DFT results

1. amorphous Ta2O5 with 4.7 OH per nm², carrying the product of O-H* + Ru(dmbd)(CO)3 → O-Ru(CO)3(dmbd·H)*, reaction Ru(CO)3(dmbd·H)* + H2 → RuH(CO)3* + dmbd·H2, 1.27 nm² cell: optB88-vdW//r2SCAN+rVV10 (remark: not checked against measurements; one patch of a glass that a learned potential made; the precursor's own reaction is doubtful; the slab has a lower form) reaction energy to the adsorbed products, relative to the separated reactants -0.09 eV, overall energy change of reaction from isolated reactants to isolated products 0.90 eV, net reaction energy with reactants and products at infinite separation and the surface annealed 0.60 eV, by-product desorption energy 0.99 eV
2. single H2 molecule in an interstitial position in amorphous 1:1 In-Zn oxide, average over sites adjacent to voids: DD-PBE0 + transition-state theory with r2SCAN prefactors (remark: a learned potential made the glass; not checked against measurements) log10 of the lowest-barrier hop rate per second, H2 → H on metal + hydroxyl, charge 0, 100 °C 7.3, log10 of the lowest-barrier hop rate per second, H2 → H on metal + hydroxyl, charge 0, 250 °C 8.6, log10 of the lowest-barrier hop rate per second, H2 → H on metal + hydroxyl, charge 0, 400 °C 9.4